Computed values

We ran PBEsol on a γ-lithium aluminate(001) slab (6.3 Å film) and found that its computed smallest direct gap is 3.866 eV.
We ran PET-OMat-S (machine-learned potential) on a neutral gold monovacancy (VAu) in cubic Laves phase PbAu2 (24-atom cell, Pb-rich) and found that its formation energy is 0.42 eV.
When the (100) surface of HfTiO4 (space group I-4m2) (3.9 Å film) is calculated with HSE03, the computed smallest direct gap is 5.261 eV.
We ran PBE+U on Cr2LiNaF8 (space group No. 71) and found that its net magnetic moment is 0.50 μB/atom.
When a ZnHgSe2(11-20) slab (space group No. 156) (4.1 Å film) is calculated with revPBE, the computed band gap is 2.25 eV.
We ran PBE+D3(BJ) on a neutral H interstitial in Sb2Te3 (space group R-3m) (35-atom cell) and found that its largest shift of a host atom is 0.209 Å.
We ran PET-OMat-S (machine-learned potential) on tin on the zinc site (SnZn) (next to 8 Al and 4 Zn) in Al5Zn3 (space group No. 10) (1 in 12) and found that its substitution energy is 0.68 eV.
We ran PBE on ScGdSi2 (space group No. 38) and found that its volume is 20.3 Å³/atom.